Calculations on a free-standing 2D crystal of rhombohedral Bi1 Sb1 Te3 (space group R3m, #160) (1 layer) with r2SCAN+D4 yield an energy of formation of -0.15 eV per atom.
With LDA, we obtain for gallium substituting for silicon (Ga_{Si}) (3-fold site) in hexagonal C1 Ge1 Si2 (space group P6_3mc, #186) (6.25% Ga) a density of states within about 0.4 eV of the Fermi level of 0.139 states/eV per atom.